| Crystal | Space group | System | Theory | Remark | Result |
|---|---|---|---|---|---|
| Al4NP2Sb | P-4m2 | +0.8% biaxial strain in the (110) plane | r2SCAN | - | average volume per atom 19 A^3/atom |
| SrIn3 | R-3m | - | PET-OMat-S (machine-learned potential) | doubtful: it relaxed to a cell whose proportions differ from the given one's by over 8% | lowest q = 0 optical phonon frequency ν_opt (minus sign if imaginary) 53.83 cm^-1 |
| AlCuN | P4/nmm | at 12 GPa | HSE06 | - | electronic density of states near the Fermi level (within about 0.2 eV) 0.071 states/eV per atom |
| Lu | P63/mmc | +3% biaxial strain in the (11-20) plane, other dimensions held | r2SCAN | without LO-TO splitting | highest phonon wavenumber at q = 0 (without LO–TO splitting) 114 cm^-1 |
| Ag3CuGe2S4Te2 | P1 | - | LDA | - | calculated Eg 0.0 eV |
| CsH4TlZn | I4mm | - | DSH | - | calculated Eg 2.7 eV |
| ZrPt2SSe5 | P3m1 | - | LDA (VWN) | - | electronic density of states near the Fermi level (within about 0.2 eV) 0.134 states/eV per atom |
| AgCu2Ir | Pmm2 | - | r2SCAN+SOC | - | average volume per atom 14 A^3/atom |